Simulation summary

At the DFT-r2SCAN level, an O atom (bonded to 1 In and 2 Ga; 2.80 Å from the defect) at interstitial H (charge +1; as a hydroxyl; nearest metals Ga at 2.4 Å, Ga at 2.6 Å, In at 2.6 Å, Zn at 2.8 Å and In at 3.3 Å) in amorphous mixed oxide of indium, gallium and zinc in the atomic proportions 1:4:1 (remark: not checked against measurements; a learned potential made the glass; includes a lasting rearrangement of the glass; without the cell's charged background, about 0.2 eV higher per unit of positive charge; with the core hole its sign may differ) shows an O 1s binding energy shift without final-state effects, relative to the O average in the defect-free film of -0.44 eV and an initial-state ΔBE(O 1s) vs. the same atom without the defect of -0.14 eV.

At the HSE06 on r2SCAN+rVV10 geometries level, polar orthorhombic (Pca21) Hf0.25Zr0.75O2 with Ti on 6.25% of the cation sites (stress-free, one quasi-random Zr23Hf7Ti2O64 cell, uniform polarization reversal through the tetragonal structure) shows a calculated VBM–CBM gap (at the transition state) of 4.85 eV.

At the HSE06 on r2SCAN geometries level, P on As's site at the Ga core of the Lomer edge dislocation in GaAs (space group F-43m) (Burgers vector 1/2⟨110⟩, line along ⟨110⟩, glide plane (001), core structure: 5/7 ring, one defect per 16.0 Å of line) (remark: the same calculation in r2SCAN missed its lab check in Si; the crystal between the cell's cores is strongly sheared) shows a defect–dislocation binding energy at E_F = E_V + 0.28 eV, positive for attraction of 0.20 eV and a defect–dislocation binding energy at E_F = E_V + 0.69 eV, positive for attraction of 0.20 eV.

According to ωB97M-V/SMD//B3LYP-D4, the intermediate in the aqueous oxidation of the Si-Si bond of Si(OH)F-Si on an edge of a ten-atom cage cut from silicon and capped with H, as on a (100) face (a cluster model of silicon) by H2O2 with F⁻ (3 further explicit waters, etchant at 1 mol/L, its parts already together, multistep oxidation; at this point: adduct) has a Wiberg bond order between the central Si and the leaving Si of 0.85, an IAO atomic charge at the Si centre of 1.20 e and an IAO partial charge of the leaving silicon atom of -0.04 e.

At the r2SCAN molecular dynamics level, the recoil ejection of Si(CH3) from the surface of amorphous SiO2 covered with Si-CH3 at 4.1 per 100 Å² (centre-of-mass kick of 30.63 eV on Si(CH3) along the outward normal, anchored by 3 Si-O bonds, Si 2.25 Å under the highest atom, 1.45 nm² cell, 0 K, one trajectory, fragment defined as the kicked atoms plus attached ligands, excluding any that came off) (remark: a learned potential made the glass) shows a rise of the departing fragment at 4.61 fs of 0.53 Å, a rise of the departing fragment at 9.22 fs of 1.04 Å, a rise of the departing fragment at 13.86 fs of 1.50 Å, a rise of the departing fragment at 19.49 fs of 2.02 Å, a rise of the departing fragment at 25.76 fs of 2.52 Å and a rise of the departing fragment at 33.51 fs of 3.04 Å.

At the DFT-HSE06 level, Mo incorporated on the Ti sublattice in rutile titanium dioxide (charge 0, spin 1, about C2h symmetry, nucleus: Ti with 6 O at 1.93 to 2.00 Å, 3.59 Å from the atom with the most spin, mean of 2 alike) shows a Voronoi spin population of the atom of 0.017 electrons, a s contribution to the site's PAW-sphere spin magnetisation of 0.001 electrons, an atomic p spin population ρ_p (PAW sphere) of 0.001 electrons and an atomic d spin population ρ_d (PAW sphere) of 0.017 electrons.

At the rev-vdW-DF2 on r2SCAN+rVV10 geometries level, the reaction S-S + HCl → S-Cl + H-S of one molecule with one S-S bond in amorphous phase of GeS2 (one bond chosen as typical (2.06 Å), attacked S coordinated by 1 S and 1 Ge, leaving S by 1 S and 1 Ge, angle to the bond 100°) (remark: the same calculation in r2SCAN+rVV10 missed its lab check on reaction energies; a learned potential made the glass; the molecule splits at another bond first) shows a ΔE_rxn (vs. free molecule + empty glass, negative = favourable) of 0.75 eV.

According to PBEsol on HSE06 geometries, interstitial Ni in alpha-Al2O3 (space group R-3c) (charge -1, spin 1/2, about C1 symmetry, nucleus: Al with 5 O at 1.79 to 2.15 Å and 1 Ni at 2.18 Å, 2.18 Å from the atom with the most spin) (remark: this charge is never the stable one; the isotropic part lacks core polarization) has a ²⁷Al Fermi contact coupling A_iso of 98.6 MHz and a ²⁷Al anisotropic hyperfine constant b (A∥ = a + 2b) of 1.82 MHz.

According to rev-vdW-DF2, an ordered monolayer of the alkene C14H28 (Ge-H* + R-CH=CH2 → Ge-CH2CH2R*, R = dodecyl) on hydrogen-terminated germanium (111) surface with a single hydrogen atom on every outermost germanium atom (3.61 molecules per square nanometre, with 1 in the computational cell) (remark: this kind of calculation missed its lab check) has a height of the monolayer's topmost atom above that of the uncoated surface, excluding hydrogen atoms of 12.5 Å.

At the dielectric-dependent range-separated hybrid r2SCAN level, cobalt adatom on free-standing single-layer 1T-SnS2 (remark: the adatom has sunk in, nearly as a split interstitial; such values missed their lab check) shows a trap level E_t − E_v (+1/0) of 2.27 eV, a trap depth E_c − E_t (+1/0) of 1.31 eV and an ε(+1/0) vs. vacuum of -5.75 eV.

At the HSE06 ΔSCF on r2SCAN geometries level, an O atom (of a hydroxyl; neighbours Ga at 1.97 Å (which has 5 O), In at 2.22 Å (6 O), In at 2.36 Å (6 O); H at 1.007 Å; 1.01 Å from the defect) at interstitial H (charge -1; as a hydroxyl; nearest metals Ga at 2.4 Å, In at 2.7 Å, Ga at 2.8 Å, Ga at 3.0 Å and Ga at 3.0 Å) in amorphous mixed oxide of indium, gallium and zinc in the atomic proportions 3:2:1 (remark: a learned potential made the glass; metals trap two of the electrons, and in HSE06 such forms are almost never as stable as charge +1; without the cell's charged background, about 0.2 eV higher per unit of positive charge) shows an O 1s core-level binding energy shift relative to the O average in the defect-free film of 1.02 eV.

According to rev-vdW-DF2, the bond-breaking step N2O* → NO* + N* on chlorine-precovered iridium (111), 7.8 Cl nm⁻² (1.03 nm² of surface per periodic cell) (remark: this method missed its lab check on clean surfaces' barriers; the search may have missed a lower arrangement of the layer; an earlier saddle may be higher; it binds differently on the clean surface) has a ΔΔE_TS (covered − clean, each vs. gas phase) of 1.05 eV.

At the PBEsol on HSE06 geometries level, F on O's site next to Zn on Ga's site in beta-Ga2O3 (space group C2/m) (charge +1, spin 1/2, on the Ga site with 4 O at a mean 1.84 Å and the O site with 3 Ga at a mean 1.91 Å, about C1 symmetry, nucleus: Ga with 4 O at 1.82 to 1.88 Å, 3.28 Å from the atom with the most spin) (remark: the isotropic part lacks core polarization) shows a ⁶⁹Ga isotropic hyperfine coupling of -31.1 MHz and a dipolar hyperfine coupling T(⁶⁹Ga) (A∥ = A_iso + 2T) of 0.78 MHz.

At the HISS level, a C vacancy with added 3 H near the interface of nitrided SiO2 on the polar faces of 4H-SiC (3.8 Å into the 4H-SiC from interface 1, the Si face, (0001), of 4H-SiC against nitrided SiO2) (remark: one site in one model; not checked against measurements) shows a binding energy (positive if bound) relative to 3 free H atoms (Fermi level at the CBM of 4H-SiC) of 6.47 eV.

According to r2SCAN with semicore states, a Zn atom (bonded to 4 O at 1.91 to 2.04 Å) (the lower in coupling of 2 such) in a-InZnO (In:Zn = 1:5) (pristine structure from quench run 4) (remark: such values missed their lab check; a learned potential made the glass) has a C_Q(⁶⁷Zn) of 16.1 MHz.

At the r2SCAN+rVV10 level, the band of the Hf-O stretch of OH bonded to Hf and In (mixed with the symmetric In-C stretch of CH3 bonded to In; In-O stretch of OH bonded to Hf and In; one mode per cell) at the reacting site after the step O-H* + InMe3 → O-InMe2* + CH4 on hydroxylated m-HfO2(-111) with 2.3 terminal and 2.3 bridging OH groups per nm² (cell covering 1.3 square nanometres) (remark: noisy force constants; the product may have lower forms) shows a Cartesian interatomic force constant along the bond of 7.8 eV/Å².

At the DFT-r2SCAN level, an O atom (bonded to 3 In and 1 Ga; 2.82 Å from the defect) at an O vacancy holding two H (charge +2; as one H on metal and a hydroxyl; the missing O was bonded to 1 In and 2 Ga; nearest metals Ga at 1.8 Å, Ga at 2.0 Å, In at 2.6 Å, In at 3.3 Å and In at 3.3 Å) in a-InGaO (In:Ga = 2:1) (remark: such values missed their lab check; a learned potential made the glass; includes a lasting rearrangement of the glass) shows a ¹⁷O C_Q of -1.56 MHz and an asymmetry parameter of the nuclear quadrupole interaction of 0.81.

According to DFT-r2SCAN, an extra Ti atom in amorphous Al3O3N (charge +1, Fermi level at mid-gap, mean over cells' lowest sites) (remark: not checked against measurements; a learned potential made the glass; charge or spin leaves the guest in some cells) has an insertion energy relative to bulk Ti of 0.72 eV and a solution energy (atomic Ti reference) of -3.92 eV.

According to DFT-PBEsol, wurtzite-type AlN doped with titanium on 8.33% of the cation sites and carbon on 8.33% of the anion sites (zero external stress, single Al44Ti4C4N44 SQS cell, concerted ferroelectric switching via layered hexagonal geometry) (remark: the same calculation in r2SCAN+rVV10 missed its lab check; real films switch at far lower fields) has a theoretical intrinsic coercivity from the steepest slope of the polarization-reversal path, forward of 20.2 MV/cm and a homogeneous-switching coercive field from the path's steepest slope, backward of 19.1 MV/cm.

At the PBEsol on HSE06 geometries level, Ir incorporated on the Zn sublattice in zinc oxide (ZnO) (charge +2, spin 1/2, about Cs symmetry, nucleus: O with 4 Zn at 1.94 to 1.98 Å, 3.93 Å from the atom with the most spin) (remark: sensitive to the k-mesh; rough, as it's sensitive to the k-mesh) shows a ¹⁷O hyperfine coupling (A_xx + A_yy + A_zz)/3 of -15.9 MHz and an anisotropic ¹⁷O hyperfine coupling constant b (A∥ = a + 2b) of -1.55 MHz.

According to DD-PBE0 on HSE06 geometries, C incorporated on the N sublattice complexed with Ga incorporated on the Al sublattice in aluminum nitride (AlN) (charge +1, spin 1, about C1 symmetry, nucleus: Al with 3 N at 1.85 to 1.89 Å and 1 C at 1.98 Å, 1.98 Å from the atom with the most spin) has a ²⁷Al C_Q of -4.34 MHz and a Voronoi spin population of the atom of 0.015 electrons.

According to DFT-HSE06, C incorporated on the Si sublattice complexed with Mg incorporated on the Si sublattice in beta-silicon nitride (space group #176) (energetically preferred configuration in each charge state) (remark: not checked against measurements) has a trap level E_t − E_v (-1/-2) of 2.21 eV, a pressure coefficient of ε(-1/-2) − E_V of 2 meV/GPa and a d[E_C − ε(-1/-2)]/dP of 11 meV/GPa.

According to DFT-r2SCAN, an extra Rh atom in amorphous SiOₓ with x = 1.5 (charge 0, mean over cells' lowest sites) (remark: the glass is a bond-switching model) has a total magnetic moment of 1 Bohr magnetons.

At the PBEsol on HSE06 geometries level, Bi on Y's site in cubic Y2O3 (space group Ia-3) (charge -1, spin 1/2, on the Y site with 6 O at a mean 2.28 Å, about C3 symmetry) (remark: this charge is never the stable one) shows a total net spin on bismuth atoms of 0.41 electrons, a total net spin on oxygen atoms of 0.46 electrons and a total net spin on yttrium atoms of 0.13 electrons.